First-principles data

r2SCAN+rVV10 gives rhombohedral O6RaSnSrTh (R3, #146) a mean atomic volume of 15.9 Å^3/atom.

r²SCAN gives orthorhombic In5Y3 (Cmcm, #63) a charge-current spin polarization Pj (majority spin positive) of 0.0 %, a smallest unscreened plasma frequency for any polarisation direction of 2.70 eV, a maximum plasma frequency over all directions of 3.39 eV, a ρ × λ of 24.9 10⁻¹⁶ Ω m², a ρ × λ (best axis) of 21.7 10⁻¹⁶ Ω m² and a ρ × λ (worst-case axis) of 30.5 10⁻¹⁶ Ω m².

r2SCAN+rVV10, from the Fermi surface predicts that monoclinic C3I9Y8 (C2/m, #12) has a directionally averaged Drude plasma energy of 1.34 eV.

r²SCAN predicts that orthorhombic O5Sr3 (Immm, #71) has a crystal density of 4.71 g/cm3.

a learned potential, which relaxed it where DFT didn't gives cubic CdPtZr6 (Pm-3, #200) a V (MLIP-relaxed) of 20.64 Å^3/atom, a formation energy ΔEf predicted by a machine-learned interatomic potential (MLIP) for its own relaxed structure of -0.309 eV/atom and an energy above the hull after geometry optimization with a machine-learning force field alone of 34 meV atom⁻¹.

r2SCAN+rVV10 gives alpha-germanium selenide (Pnma, #62) a mean effective mass m* of the heavier charge carrier of 1.03 m0.

r²SCAN gives hexagonal HNa3Te (P6_3/mmc, #194) a total magnetic moment per atom of 0.00 μ_B/atom.

HSE predicts that hexagonal cadmium hydroxychloride (P6_3mc, #186) has a theoretical bandgap of 4.06 eV.